Calculated properties

Crystal  System  Method  Outward z-displacement of SiHO2 at time 7.74 fs [Å]  Outward z-displacement of SiHO2 at time 16.42 fs [Å]  Outward z-displacement of SiHO2 at time 26.92 fs [Å]  Outward z-displacement of SiHO2 at time 38.92 fs [Å]  Outward z-displacement of SiHO2 at time 52.79 fs [Å]  Outward z-displacement of SiHO2 at time 68.34 fs [Å]
H-capped Si0.5Ge0.5(100)-(2×1) surface (one H per dimer atom) to which 6.5 O per nm² have been added  recoil ejection of SiHO2 from the surface, kick along the outward normal to the group SiHO2 as a whole with ligands that it shared with its neighbours, which has 1 Si-O, 1 O-Ge and 1 O-Si bonds to the surface and whose Si lies 1.21 Å below the highest atom, 1.22 nm² cell at 0 K, one trajectory after a recoil of 16.16 eV  r²SCAN molecular dynamics  0.530  1.03  1.53  2.02  2.52  3.02